Computed values

With GGA-PBE, we obtain for the (110) surface plane of LiBiI4 (lithium bismuth iodide) in Imma, #74 (d_slab = 6.3 Å) a valence band maximum below the vacuum level of 6.31 eV. With GGA-PBE, we obtain for ZrN (zirconium nitride) in I4/mmm, #139 (-0.75% biaxial strain in the (001) plane) a cell parameter a of 3.224 angstrom and a lattice parameter c of 4.609 angstrom.